| Crystal | Symmetry | Theory | Remark | Electron effective mass [m₀] |
|---|---|---|---|---|
| LiFeI4 | I-4 | HSE06 | doubtful | 6.39 |
| rhombohedral LaCaNS | R3m | MGGAC | - | 0.62 |
| SrInClBr2 | P21/m | WC | - | 0.93 |
| orthorhombic Pb₂RbCsCl₆ | Pmn2₁ | PBEsol+D3 | - | 0.81 |
| orthorhombic AlScY₂N₄ | Pmmm | r2SCAN | doubtful | 0.28 |
| orthorhombic Pt₂CsFr₃H₄ | Amm2 | PBEsol | - | 0.38 |
| cubic Mg₃CaTe₄ | Pm3̄m | GLLB-SC | - | 0.26 |
| Y2ScNa3O6 | C2/m | vdW-DF2 | doubtful | 1.11 |